* rhombohedral Ru7Ti6Mg (R-3), (3-2-12) surface: r²SCAN work function Φ 4.5 eV
* Hf3GeN (Cmcm), (130) surface: r²SCAN work function Φ 3.9 eV
* monoclinic Ac3BC2N (P2/m), (011) surface: r²SCAN work function Φ 2.8 eV
* hexagonal Al3VZr2 (P6_3/mmc), (11-22) surface: r²SCAN work function Φ 4.1 eV
* orthorhombic PtFe2B2 (Cmmm), (111) surface: r²SCAN work function Φ 5.1 eV
* tetragonal Al2Pt2Ca (I4/mmm), (102) surface: r²SCAN work function Φ 3.6 eV
* triclinic AuNiCa2 (P-1), (100) surface, no spin: r²SCAN work function Φ 3.2 eV
* Ti3O4 (Pm-3m), (310) surface: r2SCAN+rVV10 work function Φ 3.3 eV
* rhombohedral In3Se4 (R-3m), (0001) surface: r2SCAN+rVV10 work function Φ 5.2 eV
* orthorhombic Ga2Ag4Mg5 (Pbam), (310) surface: r²SCAN work function Φ 3.9 eV
* orthorhombic W2NbB (Cmcm), (151) surface: GGA-PBEsol work function Φ 4.1 eV
* tetragonal Ir3ThCsSi3 (P4/nmm), (001) surface: r2SCAN+rVV10 work function Φ 2.1 eV
* Hf3C2 (Fddd), (001) surface: r²SCAN work function Φ 3.3 eV
* hexagonal InTiB (P-6m2), (0001) surface: GGA-PBEsol work function Φ 4.1 eV
* cubic ZnReHf2 (Fm-3m), (210) surface: GGA-PBEsol work function Φ 4.0 eV
* orthorhombic Ni2Mg3 (Cmmm), (001) surface, no spin: r²SCAN work function Φ 3.3 eV
* monoclinic Ti2RhTe4 (C2/m), (001) surface: r²SCAN work function Φ 4.8 eV
* monoclinic Pt3IrGe4 (P2_1/m), (012) surface: r²SCAN work function Φ 4.9 eV
* tetragonal AlPt5Y (P4/mmm), (001) surface: r²SCAN work function Φ 4.5 eV
* orthorhombic Mo2VSi6 (Immm), (011) surface: r²SCAN work function Φ 5.0 eV
* TlW2O6 (Cmmm), (010) surface: r²SCAN work function Φ 2.2 eV
* rhombohedral Ni6Co6MnB (R-3), (4-1-32) surface: r²SCAN work function Φ 4.6 eV
* orthorhombic Ag3As2O7 (Pnma), (001) surface: r²SCAN work function Φ 6.9 eV
* tetragonal AuHf (P4/nmm), (110) surface: r²SCAN work function Φ 4.5 eV